DFT results

compound & space group & system & functional & result & lab value \\
\hline
zincblende gallium(III) antimonide & - & -1% biaxial strain in the (001) plane & PET-OMat-S (machine-learned potential) & lowest ω_opt(Γ) (< 0 if imaginary) 213.8 cm-1; κl,avg (300 K) 25.33 W/m-K; phonon thermal conductivity perpendicular to the c-axis at 300 K 25.18 W/m-K; phonon thermal conductivity along the c-axis at 300 K 25.64 W/m-K; orientation-averaged phonon thermal conductivity at 300 K for isotopically pure material 25.94 W/m-K & GaSb (F-43m): thermal conductivity = 36 W/(m K) (1.5e+17 carriers per cm³, 300 K, p-type); unstrained GaSb (cubic, F-43m): thermal conductivity = 0.33 W/(cm K) (300 K); unstrained GaSb (zincblende, F-43m): thermal conductivity = 0.35 W/(cm K), or 35 W/(m K) (300 K) \\
TiHfGeSi3 & C2 & - & r²SCAN+D3(BJ) & volume 15.2 A^3/atom & - \\
Nb2LuLaO8 & Cm & +2% biaxial strain in the (001) plane, other dimensions held & vdW-DF-cx & computed Eg 2.77 eV & - \\
In2RhIr & Pmmm & - & DFT (PBEsol) & heat of formation -0.24 eV/atom & - \\